Calculated properties

Ni3S4 (Fd-3m) / DFT (r2SCAN) / density of states within about 0.4 eV of the Fermi level 0.536 states/eV per atom
orthorhombic Cu₂NiSn (Pmmn) / PW91 / density of states within about 0.2 eV of the Fermi level 0.418 states/eV per atom
(0001)-oriented hexagonal ZnAg₃ surface (P6₃/mmc), 11.6-Å-thick slab / WC (remark: doubtful: it includes the strain energy of another functional's geometry) / surface energy 1.01 J/m2
A15 Ti₃Ir, Ni substitutional on Ir, 1/8 substitution / MACE-MPA-0 (machine-learned potential) / substitution energy 1.50 eV
trigonal Zr₂VN₃ (P-3m1), Sn substitutional on Zr, 12.5% Sn substitution / DFT (PBEsol) (remark: doubtful) / lattice constant a 3.155 Å / lattice constant c 7.534 Å / mean distance from the doped site to its 6 nearest neighbours 2.229 Å / change in volume per atom 1.349 %
monoclinic Al₂TaNbO₈ (Cm) / DFT (PBE) (remark: doubtful: the cell and its end members may not have kept one structure) / energy of mixing from AlTaO4 and AlNbO4 in the Cmc21 structure 1.740 meV/atom
(010)-oriented orthorhombic RuTe₂ surface, 6.4-Å-thick slab / HSE06@PBE / theoretical smallest direct gap 0.469 eV
(010)-oriented monoclinic CaSb₂ surface (P2₁/m), 8.6-Å-thick slab / WC (remark: doubtful) / density of states within about 0.2 eV of the Fermi level 0.441 states/eV per atom
monoclinic SnGe₂SeTe₂ (Cm), neutral missing Te atom (site 2 of 2), 24-atom supercell / TPSS / theoretical widest gap near the Fermi level 0.323 eV / theoretical gap between filled and empty levels 0.323 eV
CuPt-ordered InGaAs2 (R3m), Zn substituting for In, 1 in 7 / DFT (PBEsol) / lattice constant a 4.116 Å / lattice constant c 20.33 Å / mean distance from the doped site to its 4 nearest neighbours 2.422 Å / change in volume per atom -2.478 %
rhombohedral TiHfCN (R3m), neutral missing N atom (next to 3 Hf and 3 Ti), 32-atom cell, chemical potentials of the pure elements / DFT (r2SCAN) (remark: doubtful: it includes the strain energy of another functional's geometry) / defect formation energy 3.40 eV
monoclinic CoNiPd₂Ge₂Si₂ (Pm) / DFT (PBE) / density of states within about 0.4 eV of the Fermi level 0.358 states/eV per atom / energy of mixing from CoNi3Ge2Si2 and CoPd3Ge2Si2 in the Pm structure 38.52 meV/atom
rock-salt YN / SCAN / theoretical widest gap near the Fermi level 0.591 eV / theoretical gap between filled and empty levels 0.591 eV; vs observed: band gap 1.5 eV
rhombohedral InAlPAs (R3m), neutral native As interstitial, 32-atom supercell / DFT (r2SCAN) (remark: doubtful) / net spin moment of the cell 0.111 μB / largest spin moment on one atom 0.024 μB
3C-GaP, Si substitutional on P, 1/16 substitution / DFT-LDA / substitution energy 1.70 eV
cubic InN / vdW-DF-C09 (remark: doubtful) / shear modulus (Hill average) 46.21 GPa / Young's modulus (Hill average) 123.2 GPa / elastic constant C11 154.0 GPa / elastic constant C12 108.2 GPa / elastic constant C44 73.73 GPa / Poisson's ratio (Hill average) 0.334
trigonal NbMoW (P-3m1) / SCAN (remark: doubtful: it includes the strain energy of another functional's geometry) / energy of mixing from NbMo2 and NbW2 in the P-3m1 structure -1.756 meV/atom
trigonal HgTiN₂ (P3m1), O substitutional on N (4-fold site), 1/18 substitution / DFT (PBE) / substitution energy -2.25 eV
trigonal Ti₂NbAl₃ (P-3m1) / MACE-MPA-0 (machine-learned potential) / lowest optical phonon at the zone centre (negative if imaginary) 80.31 cm⁻¹
orthorhombic FeCoB (Fmmm), Mn substitutional on Fe, 1/12 substitution / DFT (PBEsol) / lattice constant a 4.124 Å / lattice constant b 6.937 Å / lattice constant c 7.138 Å / mean distance from the doped site to its 15 nearest neighbours 2.442 Å / change in volume per atom -0.140 %
(001)-oriented tetragonal SnF₂ surface (P4₁2₁2), 8.5-Å-thick slab / HSE06@PBE / theoretical band gap 4.84 eV
tetragonal SnSiO₄ (I4₁md) / DFT (PBEsol) / theoretical band gap 2.35 eV
triclinic In₂GaPAs₂ (P1), neutral missing Ga atom (next to 4 As), 24-atom supercell / PW91 / theoretical gap between filled and empty levels 0.000 eV
FeI2 (P-3m1), sheet, 3 layers / DFT-LDA (remark: not the ground state) / work function 5.03 eV
monoclinic LuScTaNbO₈ (P2) / DFT (PBE) / density 6.976 g/cm³ / mean distance to the nearest neighbour 1.969 Å / lattice constant a 4.934 Å / lattice constant b 5.775 Å / lattice constant c 5.198 Å / β of the conventional cell 92.13 °
Zr3NbMo2N6 (Cm) / optB88-vdW / energy of formation -1.23 eV/atom
(010)-oriented monoclinic Pt₂S₂SeTe surface (Cm), 5.6-Å-thick slab / DFT (r2SCAN) / theoretical band gap 0.00 eV
(110)-oriented alpha-ThSi₂ surface, 5.8-Å-thick slab / DFT (PBEsol) / density of states within about 0.2 eV of the Fermi level 0.589 states/eV per atom
(010)-oriented orthorhombic CoFe surface (Cmmm), 4.0-Å-thick slab / DFT (PBE) (remark: doubtful: it includes the strain energy of another functional's geometry) / surface energy 2.91 J/m2
trigonal Ga₃AsSb₂ (P3m1), neutral Ga-on-Sb antisite (site 1 of 2), 24-atom cell, chemical potentials of the pure elements / LAK (remark: doubtful: it includes the strain energy of another functional's geometry) / defect formation energy 1.20 eV
Janus SnSSe (P3m1), sheet, 4 layers / HSE06@PBE (remark: doubtful) / electron affinity 4.85 eV
monoclinic Ta₂ZrPtSe₈ (C2) / optB88-vdW (remark: doubtful: it includes the strain energy of another functional's geometry) / energy of mixing from TaPtSe4 and TaZrSe4 in the C2/c structure 36.33 meV/atom